| formula | space group | case | functional | remark | result |
|---|---|---|---|---|---|
| bilayer model 2 of a-SiO2 on top of a-InGaZnO4 | - | Si atom (bonded to 4 O at 1.57 to 1.77 Å; 2.7 Å from the defect's centre; 5.1 Å into the amorphous SiO2 from the interface) at an O vacancy with added H (charge +3; 4.6 Å into the amorphous SiO2 from the interface) in a stack | r2SCAN ΔSCF on HSE06 geometries | atoms' shifts narrowly missed their lab check; one small model of the interface; includes a wider rearrangement of the stack; atoms move off their sites; the passivant doesn't stay bonded at the defect; the frozen core made Si's shifts 12% too large in test molecules | Si 2p XPS peak shift toward higher binding energy from the average position inside the amorphous SiO2 before the defect is introduced 2.22 eV |
| SiO2/Si3N4 | - | Si atom (bonded to 1 O at 1.65 Å, 2 N at 1.72 to 1.73 Å and 1 Si at 2.30 Å; 1.4 Å from the defect's centre; 1.2 Å into the amorphous Si3N4 from the interface) at an O vacancy (charge 0; 0.2 Å into the amorphous SiO2 from the interface) in a stack | r2SCAN ΔSCF on HSE06 geometries | atoms' shifts narrowly missed their lab check; one small model of the interface; the frozen core made Si's shifts 12% too large in test molecules | Si 2p XPS peak shift toward higher binding energy from the average position inside the amorphous Si3N4 before the defect is introduced -0.37 eV |
| HfO2 on SiO2/Si(001) | - | Si atom (bonded to 1 H at 1.50 Å, 2 O at 1.63 to 1.65 Å and 1 Si at 2.41 Å; bonded to the added H; 0.4 Å into the amorphous SiO2 from the Si/SiO2 interface at the channel's upper face) at interstitial H (charge -1; 1.4 Å into the amorphous SiO2 from the Si/SiO2 interface at the channel's upper face) in a stack | HSE06 ΔSCF | atoms' shifts narrowly missed their lab check; one small model of the interface; the frozen core made Si's shifts 12% too large in test molecules | Si 2p BE shift vs. the same atom without the defect -0.35 eV |
| 4H-SiC | P63mc | O on C's site next to Sc on Si's site, 4H polytype, charge -1, on the C site with 4 Si at 1.88 to 1.90 Å and the Si site with 4 C at 1.88 to 1.89 Å, atom: Si with 1 O at 1.67 Å and 3 C at 1.84 to 1.89 Å, 1.7 Å from the defect | HSE06 ΔSCF on r2SCAN geometries | such values missed their lab check; the frozen core may make Si's shifts 10 to 20% too large | Si 2p BE shift referenced to the same crystallographic site in the pristine host 0.48 eV; Si 2p core-level binding energy shift relative to the average over Si sites in the perfect crystal 0.46 eV |
| SiO2/Si(001) | - | Si atom (bonded to 4 Si at 2.34 to 2.37 Å; 4.4 Å from the defect's centre; 2.4 Å into the Si from the interface) at P on Si's site with added H (charge 0; 3.2 Å into the Si from the interface) in a stack | HSE06 ΔSCF | atoms' shifts narrowly missed their lab check; one small model of the interface; the frozen core made Si's shifts 12% too large in test molecules | Si 2p CLS vs. the average BE inside defect-free Si -0.20 eV |
| SiO2 on the polar planes of SiC (4H polytype) | - | Si atom (bonded to 3 C at 1.86 to 1.88 Å and 1 Si at 2.18 Å; bonded to the added Si; 1.4 Å into the 4H-SiC from the interface at the C face (000-1) of 4H-SiC) at Si on C's site (charge 0; 0.4 Å into the 4H-SiC from the interface at the C face (000-1) of 4H-SiC) in a stack | HSE06 ΔSCF | atoms' shifts narrowly missed their lab check; one small model of the interface; the frozen core made Si's shifts 12% too large in test molecules | Si 2p core-level shift (CLS) referenced to the average binding energy inside the 4H-SiC with the defect absent -0.56 eV |